First-principles data

At the harmonic transition-state theory on RPBE//rev-vdW-DF2 level, the reaction W(OH)F4* + H* → WF4* + H2O* on W(110) (remark: the saddle is only one stage's, and another may be higher; DFT didn't follow the whole path) shows a log10 of the forward rate constant in s⁻¹ (200 °C, per site at unit coverages) of -5.6, a log10 of the forward rate constant in s⁻¹ (300 °C, per site at unit coverages) of -2.3, a log10 of the forward rate constant in s⁻¹ (400 °C, per site at unit coverages) of 0.0 and a log10 of the backward rate constant in s⁻¹ (300 °C, per site at unit coverages) of 3.1. At the r2SCAN-D4//PBE0-D3(BJ) level, the gas-phase reaction WBr6 + H2O → WBr5(OH) + HBr (remark: not checked against measurements; the barrier from the reactants' complex may be much higher) shows an activation enthalpy at 298 K (one step, from separated reactants) of 68.2 kJ/mol. According to DD-r2SCAN, antisite zinc on the indium sublattice (ZnIn) in monoclinic InGaZnO$_4$ in P2/m (ordered cations, ground-state configuration in each charge state) (remark: its two charges lie on unlike sites or axes; not checked against measurements) has a transition level above valence band (0/-1) of 0.95 eV, a pressure coefficient of the transition level's height above the valence band (0/-1) of 1 meV/GPa and a pressure coefficient of the transition level's depth below the conduction band (0/-1) of 22 meV/GPa. According to r2SCAN ΔSCF on r2SCAN+rVV10 geometries, a C atom (in a molecule with no bond to the surface; bonded to 3 H and N; one of 2 alike) of intact adsorbed HNMe2 on a-SiO$_2$ with OH coverage of 4.1 nm⁻² (0.69 nm⁻² coverage) (remark: its lab check passed, but had no case like this; one small patch, and a learned potential made the glass; the surface is metastable, as it has a lower form; at best metastable, as a reacted form is lower) has a core-level C 1s binding energy (from the vacuum level of the adsorbate-free surface, calibrated to one measured line) of 291.45 eV. According to r2SCAN meta-GGA, an O atom (bonded to 2 In and 2 Ga; 2.81 Å from the defect) at an O vacancy holding one H (charge -1; as H on metal; the missing O was bonded to 1 In and 3 Ga; nearest metals In at 2.0 Å, Ga at 2.1 Å, Ga at 2.2 Å, Ga at 2.4 Å and Ga at 3.2 Å) in non-crystalline In-Ga oxide of metal composition In:Ga = 1:2 (remark: not checked against measurements; a learned potential made the glass; metals trap two of the electrons, and in HSE06 such forms are almost never as stable as charge +1; without the cell's charged background, about 0.2 eV higher per unit of positive charge; with the core hole its sign may differ) has an initial-state O 1s binding-energy shift (relative to its element's mean in the defect-free film) of 0.56 eV and an initial-state O 1s binding-energy shift (relative to the same atom without the defect) of -0.03 eV. At the a collision-limit estimate on CCSD(T)//PBE0-D3(BJ) level, the gas-phase reaction InCl3(NHMe2) → InCl3 + HNMe2 (remark: not checked against measurements) shows a log10 of an upper bound on the high-pressure rate constant in s⁻¹ (200 °C) of 1.9, a log10 of an upper bound on the high-pressure rate constant in s⁻¹ (300 °C) of 4.7 and a log10 of an upper bound on the high-pressure rate constant in s⁻¹ (400 °C) of 6.7. At the CCSD(T)//ωB97X-D3(BJ) level, gaseous YCl3(PH3) (name: trichloro(phosphine)yttrium) (remark: not checked against measurements) shows a vertical ionization energy of 11.14 eV, an adiabatic ionization energy of 9.89 eV, a vertical electron affinity of 0.29 eV, an adiabatic electron affinity of 0.94 eV and an anion vertical detachment energy of 1.37 eV. According to one-shot HSE06 on r2SCAN+rVV10 orbitals and geometries, a slab model of the orthorhombic Pca21 HfO$_2$ (111) surface (free-standing, 5 cation layers) (polar axis: c, adsorbed H$_2$O: 6 per face, cell area: 45 Å²) (remark: not checked against measurements; includes the effect of the field from its faces' net charge) has an excess energy per surface area (mean of both faces, relative to the crystal and free H2O at 0 K) of -0.421 J/m² and an energy relative to the bulk monoclinic (P21/c) phase and free H2O at 0 K of -46.1 meV per cation. According to r2SCAN meta-GGA, a substrate-free layer, 0.76 nm thick, parallel to the (110) plane of cubic Cu in Fm$\bar{3}$m (thickness: 6 atomic layers, adsorbate: Cl (ordered, top side only), coverage: 5.5 atoms/nm²) has a height of Cl above the film's highest atom of 1.83 Å and a shortest distance from adsorbed Cl to Cu of 2.22 Å. At the PBE0-D3(BJ)//ωB97X-D3(BJ) level, the gas-phase EI fragmentation pathway Ta(SH)$_2$ + e⁻ → [Ta(SH)]⁺ + SH + 2e⁻ (remark: not checked against measurements; a ground state's spin is unsure) shows a thermochemical threshold energy at 0 K of 11.02 eV. According to a mean-field microkinetic model on optB88-vdW//rev-vdW-DF2 (worse than guessing on published processes), thermal ALD of CuAl2 on Al-terminated θ-CuAl2(001) from [CuI]3, then Al(CH3CH(CH2)CH3)3 (doses: 10 Pa for 2 s then 100 Pa for 10 s, with 5 s purges) (remark: this model missed its lab check; growth from the precursor alone may be false; saturation is unsure, as dense layers rebuild the surface; unlimited, CVD-like growth from an endless supply of gas, off the film's composition, with solid C favoured; the co-reactant alone keeps depositing its own metal) has a net Al growth per cycle (300 °C) of 7.8e+06 atoms/nm², a net Cu growth per cycle (300 °C) of 410 atoms/nm², a net Al growth per cycle (400 °C) of 7.2e+06 atoms/nm² and a net Cu growth per cycle (400 °C) of 4000 atoms/nm². At the r2SCAN meta-GGA level, a peroxide defect formed by hole self-trapping (charge state +2) in amorphous In-Ga-Zn-O (In:Ga:Zn = 1:3:2) (in the few-Å vicinity of a VBM O atom, initially threefold coordinated (Ga 1.91 Å, Zn 1.94 Å, In 2.02 Å)) (remark: a learned potential made the glass; not checked against measurements, and a related check on crystals missed; a single hole may be bound too weakly; one site in one model; the holes would rather be in the valence band) shows an effective correlation energy U of 0.47 eV. According to PBEsol ΔSCF on HSE06 geometries, an N atom (bonded to 1 H at 1.00 Å, 1 Al at 1.91 Å and 2 Ga at 1.97 Å; bonded to the added H; 3.9 Å into the Al0.25Ga0.75N from the interface at the N face (000-1) of GaN) at interstitial H (charge +1; 4.9 Å into the Al0.25Ga0.75N from the interface at the N face (000-1) of GaN) in a stack of Al$_{0.25}$Ga$_{0.75}$N coherently grown on (0001)-oriented GaN (remark: atoms' shifts narrowly missed their lab check; one small model of the interface; the alloy is an ordered stand-in) has a core-level N 1s binding-energy shift (relative to the same atom without the defect) of 1.13 eV, an initial-state part of the N 1s shift (relative to the same atom without the defect) of 0.73 eV and a final-state (screening) part of the N 1s shift (relative to the same atom without the defect) of 0.40 eV. According to binary-encounter-Bethe (BEB) theory on Hartree-Fock orbitals with an ωB97M-V threshold, gaseous CuCl(thf) (name: chloro(tetrahydrofuran)copper) (remark: not checked against measurements; its ionization threshold is unsure; Hartree-Fock's electronic state may differ from DFT's) has a peak total electron-impact ionization cross section of 16.8 Å² and an electron energy at the peak of the ionization cross section of 87 eV. According to r2SCAN meta-GGA, an In atom (bonded to 6 O; 3.80 Å from the defect) at an O vacancy (charge +2; the missing O was bonded to 3 In and 1 Zn; nearest metals Zn at 2.1 Å, In at 2.2 Å, In at 2.5 Å, In at 2.7 Å and Zn at 3.4 Å) in non-crystalline In-Zn oxide of metal composition In:Zn = 1:1 (remark: not checked against measurements; a learned potential made the glass; without the cell's charged background, about 0.2 eV higher per unit of positive charge; with the core hole its sign may differ) has an initial-state In 1s binding-energy shift (relative to its element's mean in the defect-free film) of -0.32 eV and an initial-state In 1s binding-energy shift (relative to the same atom without the defect) of -0.05 eV. At the CCSD(T)//ωB97X-D3(BJ) level, gaseous AsH2(tBu) (name: (tert-butyl)arsine) shows a vertical ionization energy of 9.17 eV and an adiabatic ionization energy of 8.58 eV. According to r2SCAN meta-GGA, an isolated [0001] nanowire with a diameter of 0.87 nm, made of hexagonal WC in P$\bar{6}$m2 (16-atom W$_8$C$_8$ repeat unit) (remark: magnetic here, unlike the bulk, perhaps spuriously) has a largest atomic magnetic moment of 0.24 μB, a lowest atomic magnetic moment (negative if opposed to the largest) of -0.21 μB and a net sum of the atomic magnetic moments (per 16-atom cell) of 0.11 μB. According to r2SCAN meta-GGA, the 16 O atoms (those within 4 Å of the defect) at an O vacancy holding one H (charge +1; as H on metal; the missing O was bonded to 2 In and 2 Ga; nearest metals In at 2.2 Å, Ga at 2.4 Å, Ga at 2.4 Å, In at 2.8 Å and Ga at 3.4 Å) in non-crystalline In-Ga oxide of metal composition In:Ga = 1:1 (remark: not checked against measurements; a learned potential made the glass; without the cell's charged background, about 0.2 eV higher per unit of positive charge) has a mean initial-state O 1s binding-energy shift (relative to the same atoms without the defect) of -0.03 eV. According to r2SCAN on r2SCAN+rVV10 geometries, a surface Mo atom (bonded to 10 Mo, and to O and C of the adsorbate; 0.1 Å above the adsorbate-free surface's top heavy atom; one of 3 alike) beside intact adsorbed W(CO)6 on clean Mo(110) (0.89 nm⁻² coverage) (remark: partly dissociated, with a bond stretched by over 18%) has a Bader charge of Mo (ground state) of 0.32 e, a Bader charge of Mo (with the core hole, counting its charge) of -0.12 e and a range of the initial-state Mo 3d5/2 shifts over the like atoms (highest less lowest) of 0.09 eV. At the r2SCAN meta-GGA level, H interstitial in an amorphous In-Ga mixed oxide (In:Ga = 2:1 by moles of metal) (remark: a learned potential made the glass; not checked against measurements; the RPA puts such levels lower in energy) shows a standard deviation over samples of the transition level (+1/-1, between each charge's most stable site, counting only the hydride at -1) of 0.12 eV. According to optB88-vdW//r2SCAN+rVV10, the reaction C2F3O2* + H* → CF3COOH at a full inhibitor layer of CF3COOH (bound by CF3COOH + NH2* → C2O2F3* + NH3; 3.4 per nm²) on amorphous Si$_3$N$_4$ with 4.3 NH$_2$ and 4.3 NH per 100 Å² of surface (in-plane cell area 1.16 nm²) (remark: r2SCAN+rVV10 missed its lab check on layers' densities and losses; its edge-sharing tetrahedra may be unusually reactive; one patch of a glass that a learned potential made; the slab has a lower form) has a reaction energy (to the separated products) of 3.72 eV. At the DFT-LDA level, rock salt Ga0.75Sc0.25N with Al on 50% of the cation sites (stress-free, one quasi-random Al24Sc12Ga12N48 cell) (remark: the same calculation in r2SCAN+rVV10 missed its lab check) shows an energy relative to the wurtzite phase of 198.3 meV per formula unit. At the transition-state theory on HSE06-D3(BJ)//r2SCAN+rVV10 level, the reaction H(g) + CH3* → CH4(g) (abstraction by a radical) at a surface Si atom on 4H-SiC(0001) with H on all other sites (H adsorbed on a neighbouring Si atom, 0.98 nm² slab cell) (remark: r2SCAN+rVV10 missed its lab check on barriers) shows a log10 of the rate of crossing the barrier in s⁻¹ (from the gas at 1 Torr, per free site, 1100 °C) of 2.2, a log10 of the rate of crossing the barrier in s⁻¹ (from the gas at 1 Torr, per free site, 1350 °C) of 2.8 and a log10 of the rate of crossing the barrier in s⁻¹ (from the gas at 1 Torr, per free site, 1600 °C) of 3.2. According to optB88-vdW//rev-vdW-DF2, B2 ZrZn (remark: not checked against measurements) has a harmonic enthalpy of formation at 298 K of -0.297 eV/atom. At the HSE06 + Boltzmann transport with a constant mean free path level, hexagonal MgGa$_2$ in P6$_3$/mmc (r2SCAN lattice parameters and atomic positions) (remark: the same calculation in r2SCAN missed its lab check) shows an apparent carrier density from the size of the mean Hall coefficient at 295 K of 1.49 ×10²² cm⁻³ and a Hall mobility at 295 K per nm of mean free path of 2.52 cm²/(V s). According to scalar-relativistic r2SCAN, a single gas-phase pair of neutral In and Pb atoms (unrestricted formalism, lowest electronic state obtained) has a net number of unpaired spins (0.4 Å apart) of 1, a net number of unpaired spins (0.45 Å apart) of 1, a net number of unpaired spins (0.5 Å apart) of 1, a net number of unpaired spins (0.6 Å apart) of 3, a net number of unpaired spins (0.7 Å apart) of 1 and a net number of unpaired spins (0.8 Å apart) of 1. According to optB88-vdW//rev-vdW-DF2, the reaction Ti(CH3CH(CH3)O)2(NH2)* → Ti(CH3CH(CH3)OH)(CH3CH(CH3)O)(NH)* on N/Ti-terminated TiN(100) (remark: this method puts whole depositions too far uphill) has a reaction energy (each species adsorbed separately) of 1.68 eV. According to PBEsol on rescaled r2SCAN geometries, orthorhombic TiSi$_2$ in Fddd (axes labelled so that c > b > a) (remark: not checked against measurements) has a bulk ballistic conductance per area at 300 K (along [10-1]) of 0.586 ×10¹⁵ S/m². At the ωB97X-D3(BJ) level, the gas-phase reaction MoOF4 + Si(NH2)(OSiH3)3 → Mo(OSi(OSiH3)3)(NH2)F4 (second reactant: a molecular model of an amino group on oxide; surface modeled: silicon oxynitride) shows a Hirshfeld charge on the Mo in the product of 1.05 e and a Hirshfeld charge on the Si at the reaction site in the product of 0.62 e. According to rev-vdW-DF2 on r2SCAN+rVV10 geometries, one Mn atom on free-standing monolayer 1H-MoSe2 with two Se vacancies, one in each face and as close as they can be (remark: the same calculation in r2SCAN+rVV10 missed its lab check; the top is a crossing of two electronic states) has an energy relative to the free atom (at the transition state for passing through) of -1.16 eV and an energy relative to an adatom on the pristine sheet (at the transition state for passing through) of -0.54 eV. According to scalar-relativistic MP2, a single gas-phase pair of neutral Rb and Ir atoms (head-on impact, CM-frame energies, lowest electronic state obtained) (remark: not checked against measurements) has a distance of closest approach (at 300 eV) of 0.944 Å, a distance of closest approach (at 1000 eV) of 0.702 Å and a distance of closest approach (at 3000 eV) of 0.515 Å. According to r2SCAN+rVV10, CF3COOH adsorbed on bare NiAl(110) (coverage 1.08 per nm², intact) has a net Bader charge on the adsorbate of -1.35 e and a work function change on adsorption of 0.12 eV.